Calculated properties

PET-OMat-S (machine-learned potential) predicts that cadmium vanadium selenide (CdV2Se4) (space group C2/m) has a K0 of 51 GPa. MACE-MPA-0 (machine-learned potential) predicts that barium gallium hafnium oxide (BaGa2HfO6) (space group P4/mmm) has a K0 of 165 GPa. PET-MAD-S 1.6 (machine-learned potential) predicts that scandium titanium tin nitride (ScTiSnN) (space group P-3m1) has a K0 of 119 GPa. SevenNet-l3i5 (machine-learned potential) gives Ba2PbGeO6 (space group P4/mmm) a K0 of 109 GPa. PBEsol predicts that the W-Ru compound WRu8 (space group I4/mmm) has a K0 of 339 GPa. PET-OMat-S (machine-learned potential) predicts that titanium tungsten nickel silicide (TiWNi2Si2) (space group P21/m) has a K0 of 206 GPa. Stillinger-Weber (force field) gives Cd5Zn2Se3Te4 (space group R3m) a K0 of 50 GPa. rVV10 predicts that the Au-Sn-Bi compound AuSnBi (space group R-3m) has a K0 of 59 GPa.